## Ga4CuPd3Y2 (space group P-4m2), Va(Ga) (q = 0) defect (site 1 of 3), pure-element reservoirs, 30-atom supercell
HSE06 results
remark: doubtful: it includes the strain energy of another functional's geometry
defect formation enthalpy ΔHf: 1.35 eV

## HfGe2 (space group Cmcm), neutral Ge-on-Hf antisite, 30-atom cell, Hf-rich
PET-OMAD-S (machine-learned potential) results
defect formation enthalpy ΔHf: 4.21 eV

## LaCa6Te8 (space group I4/mmm), H(i) (q = 0) defect, pure-element reservoirs, 30-atom supercell
HSE06 results
remark: doubtful: it includes the strain energy of another functional's geometry
defect formation enthalpy ΔHf: -0.16 eV

## Ru5Rh (space group R32), neutral Ru vacancy (next to 2 Rh and 10 Ru), 24-atom cell, Ru-rich
PET-OMAD-S (machine-learned potential) results
defect formation enthalpy ΔHf: 2.66 eV

## Ni3Pt2CoFe2 (space group P4mm), Va(Fe) (q = 0) defect (next to 8 Ni and 4 Pt), pure-element reservoirs, 32-atom supercell
r2SCAN results
defect formation enthalpy ΔHf: 1.95 eV

## Pt2TaS2Se4 (space group P3m1), Va(Se) (q = 0) defect (site 1 of 4), pure-element reservoirs, 36-atom supercell
rVV10 results
defect formation enthalpy ΔHf: 1.55 eV

## Au2Nb5 (space group I4/mmm), Va(Nb) (q = 0) defect (next to 14 Nb), 35-site supercell, μ_Nb at the Nb-rich limit
vdW-DF2 results
remark: doubtful: it includes the strain energy of another functional's geometry
defect formation enthalpy ΔHf: 3.00 eV

## ScYCSe (space group P63mc), Va(Se) (q = 0) defect, pure-element reservoirs, 32-atom supercell
HSE06 results
remark: doubtful: it includes the strain energy of another functional's geometry
defect formation enthalpy ΔHf: 4.24 eV

## MoWNbTa (space group Cmm2), Ta(W) (q = 0) defect, pure-element reservoirs, 36-atom supercell
OFR2 results
remark: doubtful: it includes the strain energy of another functional's geometry
defect formation enthalpy ΔHf: -0.01 eV

## Ga3In2P3S3 (space group Pm), Va(Ga) (q = 0) defect (next to 4 P), pure-element reservoirs, 33-atom supercell
SevenNet-0+D3(BJ) (machine-learned potential) results
defect formation enthalpy ΔHf: 2.55 eV

## ZnAgAu6Sr2 (space group C2/m), Va(Au) (q = 0) defect (site 1 of 2), pure-element reservoirs, 30-atom supercell
BLYP results
remark: doubtful: it includes the strain energy of another functional's geometry
defect formation enthalpy ΔHf: 0.13 eV

## Pt2BaAs2 (space group I4/mmm), As(Pt) (q = 0) defect (4-fold site), pure-element reservoirs, 30-atom supercell
HSE06 results
remark: doubtful: it includes the strain energy of another functional's geometry
defect formation enthalpy ΔHf: 0.81 eV

## ordered In0.75Ga0.25Se (space group R3m), Va(Ga) (q = 0) defect, pure-element reservoirs, 32-atom supercell
rVV10 results
remark: doubtful
defect formation enthalpy ΔHf: 2.18 eV

## In2Mg4N (space group I41/amd), Va(N) (q = 0) defect, pure-element reservoirs, 28-atom supercell
r2SCAN results
defect formation enthalpy ΔHf: 2.36 eV

## Y5SnTe4 (space group I4/m), neutral Y vacancy (next to 2 Sn and 4 Te), 30-atom cell, from the pure elements
HSE06 results
remark: doubtful: it includes the strain energy of another functional's geometry
defect formation enthalpy ΔHf: 1.66 eV

## BaH2Cu3V2O10 (space group C2/m), neutral Cu vacancy (2-fold site), 36-atom cell, from the pure elements
r2SCAN results
remark: not the ground state
defect formation enthalpy ΔHf: 2.66 eV